Computed values

thermal atomic layer deposition of iridium on the Ir(100) surface from IrCp(C2H4)2 followed by H₂, doses: 10 Pa for 2 s then 100 Pa for 10 s, with 5 s purges by a mean-field microkinetic model on rev-vdW-DF2 (worse than guessing on published processes) (remark: this model missed its lab check; the model has no sink for the precursor's carbon, so any that stays limits growth; no growth of Ir; that may be false, as this functional puts deposition too far uphill) => net Ir GPC at 100 °C 0.00 atoms/nm², net Ir GPC at 200 °C 0.0085 atoms/nm²